RPBE predicts that oxygen vacancy (V_O) close to the interface between amorphous Y$_2$O$_3$ and amorphous SiO$_2$ (1.3 Å into the amorphous Y2O3 from interface 1, total charge 0, reaction: among the atoms of the O vacancy + H2, a step that breaks Y-O, Y-H, Y-O and Y-H and forms Y-H, Y-O, Y-H and Y-H) (remark: one path at one site in one model; a more direct path may be much lower; an end point may not be fully relaxed; more than one step, with one saddle converged; not checked against measurements) has an energy of the transition state relative to the neutral site alone and H2 in the gas of -0.10 eV.